Calculated properties

WC gives the (1 0 0) surface of bismuth oxyselenide (Bi$_2$O$_2$Se) [No. 15] (t$_{film}$ = 16.5 Å) an electron affinity χ of 3.1 eV. PBEsol gives Rh$_4$Ni$_3$PtGe$_4$ [No. 215] a bulk modulus K of 193 GPa. r2SCAN predicts that CuCoSnS$_4$ [No. 74] has a calculated largest energy gap near the Fermi level of 0.561 eV and a calculated occupied-unoccupied gap of 0.561 eV. HSE06 predicts that Au$_4$In$_3$Sb$_3$ [No. 156] has a DOS within ~0.4 eV of E$_F$ of 0.303 states/eV per atom. PBEsol gives P at the O position (site 4 of 4) in KSO$_4$ [No. 2] (site fraction 1/16) a net spin magnetisation per cell of 1 μB and a highest spin moment of any atom of 0.197 μB. PBEsol gives Zn at the Ga position (4-fold site) in Sr$_2$Au$_4$Ga$_3$Ge [No. 21] (site fraction 1/9) (remark: doubtful: it relaxed to a cell whose proportions differ from the given one's by over 8%) a ΔE$_{sub}$ of 0.2 eV. LDA predicts that W$_3$Ag [No. 221] has a DOS within ~0.4 eV of E$_F$ of 0.566 states/eV per atom. MS1 gives Ni$_7$PdCu$_4$Sn$_4$ [No. 47] a DOS within ~0.4 eV of E$_F$ of 0.558 states/eV per atom. N12 gives a neutral Ni vacancy in YNi2In [P63/mmc] (32-atom cell, from the pure elements) (remark: doubtful: it includes the strain energy of another functional's geometry) a formation energy of 1.0 eV. r2SCAN gives Cd at the In position (site 3 of 4) in In$_2$AlPSb$_2$ [No. 156] (site fraction 1/16) (remark: doubtful) a net spin magnetisation per cell of 0.415 μB and a highest spin moment of any atom of 0.043 μB. HSE06 predicts that the (11$\bar{2}$0) surface of ZrNb$_3$C$_3$ [No. 160] (t$_{film}$ = 7.9 Å) (remark: doubtful: it includes the strain energy of another functional's geometry) has a γ$_{surf}$ of 3.0 J m-2. LDA gives a neutral vacancy on the Pt sublattice (3-fold site) in platinum sesquisulfide (Pt$_2$S$_3$) [No. 166] (40-atom cell, Pt-rich growth conditions) (remark: doubtful: it includes the strain energy of another functional's geometry) a formation energy of 2.8 eV.